First-principles data

The (110) surface of Sc2HfTiIr4 (Immm) was studied in PET-MAD, on structures that it relaxed and DFT didn't (remark: on the HfTiIr2 side of (110), with the saddle 1.10 eV below the gas), where its barrier to splitting gaseous CO by a learned potential, which relaxed the structures equals 0.00 eV.
Within PET-MAD, on structures that it relaxed and DFT didn't, a (110)-oriented L21 MgNi2Sn surface (remark: on (110), C next to Mg and Ni, O to Mg, Ni and Sn) is found to have a barrier to splitting gaseous CO by a learned potential, which relaxed the structures of 0.61 eV, a barrier to splitting adsorbed CO by a learned potential, which relaxed the structures of 2.30 eV, a transition-state energy for splitting CO by a learned potential, which relaxed the structures of 0.61 eV and an energy of CO's fragments side by side by a learned potential, which relaxed the structures of 0.13 eV.